PET-OMAD-S (machine-learned potential) gives Ta3V3Se4 (tantalum vanadium selenide) (Amm2) (remark: doubtful: it includes the strain energy of another functional's geometry) a formation energy of -0.6 eV per atom.
DFT (r2SCAN) predicts that intermetallic ZnNbCu4 (F-43m) (keeping the MgNbCu4 lattice) (remark: without LO-TO splitting) has a highest zone-center phonon frequency of 338 cm⁻¹.
DFT (PBEsol) predicts that intermetallic BaCuSn (Imm2) has a lowest optical phonon at the zone centre (negative if imaginary) of 58.76 cm⁻¹, an electron-phonon coupling constant λ of 0.273 and an electrons' mean free path at 300 K of 10.08 nm.
hybrid DFT (HSE06) gives intermetallic BaPtTlSn2 (Imm2) a density of states within about 0.2 eV of the Fermi level of 0.353 states/eV per atom.
PET-OMAD-S (machine-learned potential) gives MgZnGe2O6 (R3) a shear modulus (Hill average) of 78.39 GPa, a Young's modulus (Hill average) of 204.6 GPa, a highest zone-centre vibration of the computed cell of 678.0 cm⁻¹, an energy of mixing from MgGeO3 and ZnGeO3 in the R-3 structure of -4.179 meV/atom, a Poisson's ratio (Hill average) of 0.305 and a longitudinal speed of sound in a polycrystal of 7.079 km/s.
rVV10 gives intermetallic CrCo3 (Pm-3m) a lowest optical phonon at the zone centre (negative if imaginary) of 182.8 cm⁻¹.
DFT (r2SCAN) predicts that zinc-blende GaAs (F-43m) (+1.2% uniaxial strain along [111]) has a lowest optical phonon at the zone centre (negative if imaginary) of 261.2 cm⁻¹.
DFT (PBEsol) gives intermetallic Mo2Ag2Cu (I4mm) (uniaxial strain ∥ [001]: +2.4%, transverse dimensions constant) a lowest optical phonon at the zone centre (negative if imaginary) of 73.85 cm⁻¹.
DFT (PBEsol) predicts that intermetallic CoPb2 (I4/mcm) has a formation energy of 0.3 eV per atom.
hybrid DFT (HSE06) gives intermetallic W2AlRh (Pmm2) a volume of 15 Å³ per atom.
DFT (r2SCAN) predicts that Pb2Sb2O4BrCl (Amm2) (+0.8% [001] uniaxial strain) has a longest distance from Cl to its first shell of neighbours of 3.787 Å and a mean transverse strain of -0.153 %.
rev-vdW-DF2 gives In4GaAs3Sb2 (R3m) a volume of 31 Å³ per atom.
PET-OMat-S (machine-learned potential) gives LaLuH4 (lanthanum lutetium hydride) (P4/mmm) (1:1 superlattice) a volume of 13 Å³ per atom.
DFT (r2SCAN) predicts that LaY2NC2 (P-3m1) (remark: without LO-TO splitting) has a highest zone-center phonon frequency of 473 cm⁻¹.
LC-ωPBE gives BaAlGaSe4 (Ama2) (remark: doubtful: it includes the strain energy of another functional's geometry) an energy of mixing from BaGa2Se4 and BaAl2Se4 in the Cccm structure of 0.787 meV/atom.
HSE03 gives TiWGe2Si2 (F222) a density of states within about 0.4 eV of the Fermi level of 0.254 states/eV per atom.
DFT-LDA predicts that BaZn2GeAl (I4mm) (on the lattice of BaZn2GeSi) has a calculated band gap of 0.0 eV.
MACE-MPA-0 (machine-learned potential) predicts that BaSrMgSb2 (Cmc21) has a formation energy of -0.9 eV per atom.
DFT (r2SCAN) gives ordered Sr0.5Ca1.5Li (P4mm) a density of 1.614 g/cm³, a mean distance to the nearest neighbour of 3.500 Å, a lattice constant a of 4.063 Å, a lattice constant c of 13.82 Å and a mean distance from the Li site to its 8 nearest neighbours of 3.522 Å.
M06-SX gives Mg4HgS2Se3 (R3m) (shear strain of +1.2% between the [11-20] and [0001] directions) a calculated smallest direct gap of 1.897 eV.
r2SCAN+D3(BJ) predicts that Cd5S2Se2Te (R3m) has a calculated smallest direct gap of 0.370 eV.
HSE06+D3(BJ) gives Sc4Se3SCl4 (Fmm2) (under biaxial strain of -1% in the (001) plane) a calculated smallest direct gap of 2.296 eV, an energy relative to the unstrained cell of 2.130 meV/atom and a mean in-plane stress, positive in tension of -1.482 GPa.
DFT (r2SCAN) predicts that Nb2Pt (I4/mcm) (at 3 GPa) has a lattice constant a of 6.361 Å, a lattice constant c of 5.185 Å, a density of 12.06 g/cm³, a mean distance to the nearest neighbour of 2.691 Å, a shortest distance from Nb to its first shell of neighbours of 2.740 Å and a longest distance from Nb to its first shell of neighbours of 2.744 Å.
DFT (r2SCAN) predicts that CaCuPtSi2 (calcium copper platinum silicide) (I-4m2) (remark: without LO-TO splitting) has a highest zone-center phonon frequency of 401 cm⁻¹.
DFT (r2SCAN) gives CaCuBiTe3 (calcium copper bismuth telluride) (P21/m) (remark: doubtful) a mean electron effective mass of 0.33 electron masses.
hybrid DFT (HSE06) gives Th3P4-type trizirconium tetranitride (under biaxial strain of +0.5% in the (110) plane) a calculated band gap of 1.5 eV. Experiment gives unstrained Zr3N4 (cubic Th3P4 type, I-43d) a band gap of 1.6 eV (direct; spectroscopy combined with theory, soft X-ray spectroscopy).
hybrid DFT (HSE06) gives LiSr2LaSe4 (lithium strontium lanthanum selenide) (P2/m) a bulk modulus of 44 GPa.
HISS gives intermetallic V2Al (Cmcm) (under biaxial strain of +2% in the (010) plane) a density of states within about 0.2 eV of the Fermi level of 0.525 states/eV per atom, an energy relative to the unstrained cell of 7.451 meV/atom and a mean in-plane stress, positive in tension of 4.176 GPa.
DFT (PBEsol) gives Na4H4TeSSe2 (Cm) (remark: without LO-TO splitting) a highest zone-center phonon frequency of 2420 cm⁻¹.
PET-OMAD-S (machine-learned potential) gives intermetallic TiIn (Pmma) a lowest optical phonon at the zone centre (negative if imaginary) of 52.47 cm⁻¹.
rev-vdW-DF2 predicts that TiNbSe (titanium niobium selenide) (P4/nmm) has a calculated band gap of 0.0 eV.
DFT-LDA predicts that SnGe3S2Se2 (R3m) (remark: doubtful: it includes the strain energy of another functional's geometry) has a formation energy of -0.3 eV per atom.